Simulation summary

DFT-HSE06 run on bismuth tin oxide (Bi₂Sn₂O₇) in C2/m finished: formation energy from the elements = -1.27 eV/atom
HSE06+D3(BJ) run on O1-NiO2 in P-3m1, +1.5% uniaxial strain along [1-100], other dimensions held finished: calculated energy band gap = 2.25 eV